Calculated properties

amorphous SiO2 with 4.1 OH per nm², Mo(C6H6)2 adsorbed, 1.45 nm² cell, gas at 10 Pa
functional: transition-state theory on optB88-vdW//r2SCAN+rVV10
remark: not checked against measurements; a structure isn't fully relaxed; one patch of a glass that a learned potential made; the slab has a lower form
log10 θ_mol,eq (fractional, non-reactive) at 250 °C: -2.3